At the PBEsol on HSE06 geometries level, a Hf-on-Al substitution in theta-Al₂O₃ (charge 0, spin 1/2, on the Al site with 6 O at a mean 1.93 Å, about Cs symmetry, nucleus: Al with 6 O at 1.81 to 1.99 Å, 3.05 Å from the atom with the most spin, mean of 2 alike) (remark: the isotropic part lacks core polarization) shows an isotropic ²⁷Al hyperfine coupling a of 82.9 MHz and an axial ²⁷Al hyperfine coupling b (A∥ = a + 2b) of 1.56 MHz.
According to DFT-HSE06, Hf on Al's site next to a vacancy of N in wurtzite AlN (space group P63mc) (charge +1, spin 1/2, about Cs symmetry, nucleus: Al with 3 N at 1.88 to 1.91 Å, 3.01 Å from the atom with the most spin, mean of 2 alike) (remark: the isotropic part lacks core polarization) has an isotropic ²⁷Al hyperfine coupling a of 143 MHz and an axial ²⁷Al hyperfine coupling b (A∥ = a + 2b) of 13.6 MHz.